{"formula": "a free-standing (001) film of 6 cation layers cut from polar orthorhombic (Pca21) Hf0.5Zr0.5O2", "case": "polar axis c, Hf and Zr in alternate planes, at +3% biaxial strain, with 1 × (OH⁻ added on the positive face and H⁺ added on the negative face) per 28 Å² cell", "xc": "HSE06 on r2SCAN+rVV10 geometries", "remark": "this method missed its lab check; sensitive to the arrangement of H; the k-mesh can miss a band edge", "IE from the bulk valence band edge (P⁺ face) [eV]": 7.63, "IE from the bulk valence band edge (P⁻ face) [eV]": 6.87}
{"formula": "a free-standing (111) film of 5 cation layers cut from polar orthorhombic (Pca21) ZrO2", "case": "polar axis c, with 2 × (O replaced by 2 F) on each face per 46 Å² cell", "xc": "r2SCAN+rVV10", "remark": "not checked against measurements; it may have no barrier to the lower form; only metastable; the k-mesh can miss a band edge", "ionisation potential at the positive polar surface [eV]": 7.80, "ionization energy of the negative polar surface [eV]": 9.10, "χ (P⁺ surface) [eV]": 4.12, "electron affinity (negative polarization face) [eV]": 5.42, "calculated Eg (counting any surface states) [eV]": 3.68}
{"formula": "Pca2_1 HfO₂ (001) slab in vacuum (6 cation layers)", "case": "polar axis c, 1×2 cell, with 2 × (OH⁻ added on the positive face and H⁺ added on the negative face), doped with 1 N for O and 1 F for O per 52 Å² cell, dopants in the middle layers", "xc": "r2SCAN+rVV10", "remark": "not checked against measurements; sensitive to the arrangement of H; the k-mesh can miss a band edge", "ionisation potential at the positive polar surface [eV]": 6.15, "ionization energy of the negative polar surface [eV]": 5.35, "χ (P⁺ surface) [eV]": 2.46, "electron affinity (negative polarization face) [eV]": 1.65, "calculated Eg (counting any surface states) [eV]": 3.70}